First-principles data

Zr2TiSe6 in P-31m by GFN1-xTB (tight binding) (remark: doubtful: it relaxed to a cell whose proportions differ from the given one's by over 8%) => V/N 22.6 Å3/atom